Calculated properties

Experimentally, SnO2 (P42/mnm) has a thermal conductivity of 0.302 W/(cm K) (ceramic, 310.5 K, 98 wt% SnO2, bulk density 6.56 g/cm3). Boltzmann equation in PBEsol predicts that tetragonal rutile tin dioxide (temperature: 300, grain: 20) has a PBEsol-BTE ⟨κ_lat⟩ at room temperature of 38.25 W/(m K), a lattice thermal conductivity along the least conductive direction at room temperature (BTE, PBEsol) of 32.47 W/(m K), a lattice thermal conductivity anisotropy κ_max/κ_min at room temperature (PBEsol, BTE) of 1.53, an average fractional linewidth Γ/ω at room temperature from the phonon BTE with PBEsol force constants of 0.76 %, a coherence fraction κC/κL at room temperature (PBEsol, BTE) of 0.43 % and a PBEsol mean LTC in 20 nm grains at room temperature from Boltzmann transport theory of 10.94 W/(m K).

As measured, CdSe (P63mc) has a thermal conductivity of 9 W/(m K) (300 K, approximate). Boltzmann equation in PBEsol predicts that zinc-blende cadmium selenide in F-43m (temperature: 300) has a PBEsol-BTE ⟨κ_lat⟩ at room temperature of 8.59 W/(m K), a lattice thermal conductivity along the least conductive direction at room temperature (BTE, PBEsol) of 8.59 W/(m K), a lattice thermal conductivity anisotropy κ_max/κ_min at room temperature (PBEsol, BTE) of 1.00, an average fractional linewidth Γ/ω at room temperature from the phonon BTE with PBEsol force constants of 2.64 % and a coherence fraction κC/κL at room temperature (PBEsol, BTE) of 1.60 %.

Boltzmann equation in PBEsol predicts that As2 Ca3 O6 in P2_1/c (temperature: 300) has a PBEsol-BTE ⟨κ_lat⟩ at room temperature of 1.24 W/(m K), a lattice thermal conductivity along the least conductive direction at room temperature (BTE, PBEsol) of 1.12 W/(m K), a lattice thermal conductivity anisotropy κ_max/κ_min at room temperature (PBEsol, BTE) of 1.27, an average fractional linewidth Γ/ω at room temperature from the phonon BTE with PBEsol force constants of 4.53 % and a coherence fraction κC/κL at room temperature (PBEsol, BTE) of 41.07 %.

Boltzmann equation in PBEsol gives CuGaGe2P4 in I-4 (temperature: 300) a PBEsol-BTE ⟨κ_lat⟩ at room temperature of 51.69 W/(m K), a lattice thermal conductivity along the least conductive direction at room temperature (BTE, PBEsol) of 48.28 W/(m K), a lattice thermal conductivity anisotropy κ_max/κ_min at room temperature (PBEsol, BTE) of 1.11, an average fractional linewidth Γ/ω at room temperature from the phonon BTE with PBEsol force constants of 0.44 % and a coherence fraction κC/κL at room temperature (PBEsol, BTE) of 0.24 %.

Boltzmann equation in PBEsol predicts that As2 Ca1 Zn2 in P-3m1 (temperature: 300) has a PBEsol-BTE ⟨κ_lat⟩ at room temperature of 4.64 W/(m K), a lattice thermal conductivity along the least conductive direction at room temperature (BTE, PBEsol) of 3.19 W/(m K), a lattice thermal conductivity anisotropy κ_max/κ_min at room temperature (PBEsol, BTE) of 1.68, an average fractional linewidth Γ/ω at room temperature from the phonon BTE with PBEsol force constants of 2.20 % and a coherence fraction κC/κL at room temperature (PBEsol, BTE) of 3.60 %.

When Cu2S (phase not stated) is measured, the thermal conductivity is 0.00418 W/(cm K) (293.2 K, electrical conductivity 370 S/cm). Boltzmann equation in PBEsol gives copper(I) sulfide in P4_32_12 (temperature: 300) a PBEsol-BTE ⟨κ_lat⟩ at room temperature of 1.42 W/(m K), a lattice thermal conductivity along the least conductive direction at room temperature (BTE, PBEsol) of 1.22 W/(m K), a lattice thermal conductivity anisotropy κ_max/κ_min at room temperature (PBEsol, BTE) of 1.25, an average fractional linewidth Γ/ω at room temperature from the phonon BTE with PBEsol force constants of 5.18 % and a coherence fraction κC/κL at room temperature (PBEsol, BTE) of 15.85 %.

Boltzmann equation in PBEsol predicts that TlBa2Sr2V3O12 in I41/acd (temperature: 300) has a PBEsol-BTE ⟨κ_lat⟩ at room temperature of 0.89 W/(m K), a lattice thermal conductivity along the least conductive direction at room temperature (BTE, PBEsol) of 0.82 W/(m K), a lattice thermal conductivity anisotropy κ_max/κ_min at room temperature (PBEsol, BTE) of 1.12, an average fractional linewidth Γ/ω at room temperature from the phonon BTE with PBEsol force constants of 4.16 % and a coherence fraction κC/κL at room temperature (PBEsol, BTE) of 50.45 %.

Boltzmann equation in PBEsol predicts that barium arsenate in R-3m (temperature: 300) has a PBEsol-BTE ⟨κ_lat⟩ at room temperature of 0.95 W/(m K), a lattice thermal conductivity along the least conductive direction at room temperature (BTE, PBEsol) of 0.91 W/(m K), a lattice thermal conductivity anisotropy κ_max/κ_min at room temperature (PBEsol, BTE) of 1.12, an average fractional linewidth Γ/ω at room temperature from the phonon BTE with PBEsol force constants of 7.66 % and a coherence fraction κC/κL at room temperature (PBEsol, BTE) of 33.61 %.

Boltzmann equation in PBEsol gives behierite (tantalum borate) (temperature: 300, grain: 1000) a PBEsol-BTE ⟨κ_lat⟩ at room temperature of 46.17 W/(m K), a lattice thermal conductivity along the least conductive direction at room temperature (BTE, PBEsol) of 43.13 W/(m K), a lattice thermal conductivity anisotropy κ_max/κ_min at room temperature (PBEsol, BTE) of 1.21, an average fractional linewidth Γ/ω at room temperature from the phonon BTE with PBEsol force constants of 0.69 %, a coherence fraction κC/κL at room temperature (PBEsol, BTE) of 0.77 % and a PBEsol mean LTC in 1000 nm grains at room temperature from Boltzmann transport theory of 34.94 W/(m K).